r2SCAN+rVV10 predicts that AsBSi2 (I-42d, No. 122) (+1.5% (001) biaxial strain) has a calculated band gap of 0.20 eV.